We ran hybrid DFT (HSE06) on a Hg substitutional on Ga (Hg$_{\mathrm{Ga}}$) in Ba$_2$PtPdGa$_6$ in R$\bar{3}$m (substitution level 1/18) and found that its density of electronic states g(E) within roughly 0.4 eV on either side of the Fermi level is 0.239 states/eV per atom.

We ran DFT (r2SCAN) on a neutral vanadium monovacancy (v$_{\mathrm{V}}$) in VZn$_3$Ga$_3$ in R$\bar{3}$m (28-atom host supercell) and found that its density of electronic states g(E) within roughly 0.4 eV on either side of the Fermi level is 0.349 states/eV per atom.